{"formula": "ordered Ca0.5Sr0.5ZrO3", "sg": "P4/mmm, tetragonal", "case": "at 20 GPa", "xc": "rigid-ion Morse (force field)", "cell volume per atom [Å³ per atom]": 13.0}
{"formula": "InGa3Al2N6", "sg": "P3m1, trigonal", "xc": "GGA-PBE", "cell volume per atom [Å³ per atom]": 12.1}
{"formula": "Co4AgCu3", "sg": "I4/mmm, tetragonal", "case": "+2.4% uniaxial strain along [001]", "xc": "revPBE", "D(E) averaged from about 0.2 eV below to about 0.2 eV above E_F [states/eV per atom]": 0.917, "near-E_F spin polarization [%]": -67.54, "largest atomic spin magnetic moment [Bohr magnetons]": 1.794}
{"formula": "In2BiF", "sg": "P4/nmm", "case": "-0.8% biaxial strain in the (001) plane", "xc": "PBE+D3", "D(E) averaged from about 0.2 eV below to about 0.2 eV above E_F [states/eV per atom]": 0.259}
{"formula": "Ta3VO10", "sg": "Pm, monoclinic", "case": "at 20 GPa", "xc": "GLLB-SC", "remark": "doubtful", "conduction-band effective mass [mₑ]": 2.79}
{"formula": "K2NaCl3", "sg": "P-3m1, trigonal", "case": "+0.75% biaxial strain in the (0001) plane", "xc": "GGA-PBEsol", "calculated lowest direct bandgap [eV]": 4.938}
{"formula": "ordered Mg0.4Cd0.2Zn0.4Te", "sg": "Imm2, orthorhombic", "case": "-1.5% biaxial strain in the (010) plane", "xc": "GGA-PBEsol", "energy relative to the unstrained structure [meV per atom]": 3.203, "half-trace of the in-plane stress tensor (compression negative) [GPa]": -1.095}
{"formula": "ordered Hf0.5Zr0.5O2", "sg": "Pc, monoclinic", "case": "+0.5% uniaxial strain along [001]", "xc": "PET-MAD-S 1.6 (machine-learned potential)", "cell volume per atom [Å³ per atom]": 11.3}
{"formula": "B4P2AsSb", "sg": "R3m", "xc": "GFN1-xTB (tight binding)", "elastic constant C44 [GPa]": 101.2, "Poisson's ratio (Hill)": 0.192, "theoretical Vickers hardness (H_v, empirical model) [GPa]": 17.45, "polycrystalline longitudinal elastic wave velocity v_l [km/s]": 8.042, "polycrystalline transverse sound velocity [km/s]": 4.964, "Debye temperature from elastic constants [K]": 687.1}
{"formula": "ordered Sn0.25Ge0.25Si0.5O2", "sg": "Cmm2, orthorhombic", "xc": "GGA-PBE", "formation energy [eV per atom]": -2.04}
{"formula": "graphite (C)", "sg": "P63/mmc", "case": "-0.5% biaxial strain in the (0001) plane", "xc": "GFN1-xTB (tight binding)", "energy relative to the unstrained structure [meV per atom]": 2.034, "half-trace of the in-plane stress tensor (compression negative) [GPa]": -7.711}
{"formula": "Be3La2P4", "sg": "P-6m2, hexagonal", "xc": "GGA-PBE", "remark": "without LO-TO splitting", "maximum zone-center phonon frequency (no LO-TO splitting) [cm^-1]": 699}
{"formula": "sodium tetrasulfide", "sg": "P-3m1, trigonal", "xc": "RPBE+D3", "formation energy [eV per atom]": 0.17, "observed": "NaS2 (I-42d): formation enthalpy = -49.2 kcal/mol (298 K)"}
{"formula": "ordered Sn1.5Ge0.5C", "sg": "P63mc, hexagonal", "case": "+3% biaxial strain in the (11-20) plane", "xc": "rSCAN", "D(E) averaged from about 0.4 eV below to about 0.4 eV above E_F [states/eV per atom]": 0.209}
{"formula": "PdNi2Sn", "sg": "Fm-3m, cubic", "xc": "LDA", "D(E) averaged from about 0.2 eV below to about 0.2 eV above E_F [states/eV per atom]": 0.586, "mean Fermi velocity ⟨v_F⟩ [10⁵ m/s]": 5.715}
{"formula": "B2PN", "sg": "P-4m2", "xc": "PET-OMAD-S (machine-learned potential)", "remark": "without LO-TO splitting", "maximum zone-center phonon frequency (no LO-TO splitting) [cm^-1]": 904}